Task: estimate the r2SCAN meta-GGA result for Nb6RhNi in Pm-3.
Answer: DOS within ~0.4 eV of EF 0.897 states/eV per atom

Task: estimate the DFT (PBEsol) result for TmNi4Au in F-43m (remark: doubtful: the cells may be in different spin or electronic states, so their differences needn't come from the stated change).
Answer: DOS within ~0.4 eV of EF 2.240 states/eV per atom, near-EF spin polarization -59.04 % and maximum local spin moment 1.576 μB

Task: estimate the r2SCAN meta-GGA result for a neutral strontium interstitial (Sr_i) in Sr5AgO6 in C2/m (periodic cell with 36 atoms) (remark: doubtful: a label or description may not fit the structure that was computed).
Answer: DOS within ~0.4 eV of EF 0.234 states/eV per atom

Q: What does r²SCAN+D3(BJ) give for neutral palladium on the copper site (PdCu) in ScPdCuSn in F-43m (periodic cell with 32 atoms)?
A: The DOS within ~0.4 eV of EF is 0.358 states/eV per atom.

Task: estimate the DFT (PBEsol) result for Y3IrPdAgIn3 in P3.
Answer: DOS within ~0.4 eV of EF 0.548 states/eV per atom

Task: estimate the r2SCAN meta-GGA result for manganese-site rhenium (ReMn) (site 1 of 3) in MnGa in R-3m (1 out of 13) (remark: doubtful).
Answer: DOS within ~0.4 eV of EF 0.613 states/eV per atom, near-EF spin polarization -31.02 %, total spin moment per cell 36.76 μB and maximum local spin moment 3.391 μB

Q: What does optPBE-vdW give for antimony-site lead (PbSb) in TiNb2Sb in P42/mmc (1 out of 8)?
A: The DOS within ~0.4 eV of EF is 1.120 states/eV per atom.

Task: estimate the r2SCAN meta-GGA result for Rh substituting for Co in CoPdP in P4/nmm (1 in 8).
Answer: DOS within ~0.4 eV of EF 0.276 states/eV per atom

Task: estimate the r2SCAN meta-GGA result for Ba2Au4Ga3Sn in C222.
Answer: DOS within ~0.4 eV of EF 0.451 states/eV per atom

Task: estimate the r2SCAN meta-GGA result for magnesium-site tin (SnMg) in Mg2GdAg in I4/mmm (1 out of 16) (remark: doubtful).
Answer: DOS within ~0.4 eV of EF 0.419 states/eV per atom

Q: What does vdW-DF-cx give for TiIr2Ga in P4/mmm?
A: The DOS within ~0.4 eV of EF is 0.554 states/eV per atom.

Q: What does SCAN give for Sc6Sn2N in Fm-3m?
A: The DOS within ~0.4 eV of EF is 1.031 states/eV per atom.